When the short-circuited Pt(111)/Pca2_1-Hf₀.₅Zr₀.₅O₂(001)/Pt(111) heterostructure (film thickness 8 cation planes, chemically ordered alloy, face-centered cubic platinum strained in-plane to match the film, atomically sharp interfaces, single-domain state, P measured from cubic fluorite) is calculated with RPBE on r2SCAN+rVV10 geometries (remark: the same calculation in r2SCAN+rVV10 missed its lab check; the electrode is strained by up to 5.7%; an electrode reconstructed; includes any change in the interface's bonding), the electron barrier change ΔΦ_n upon polarization switching (away from the electrode minus toward it) is -0.40 eV.
We ran RPBE on r2SCAN geometries on Fe migration by the vacancy mechanism in ScAl (Pm-3m) (on Al's site, paired with a vacancy of Al) and found that its magnetic moment of Fe at the transition state is 1.70 μB.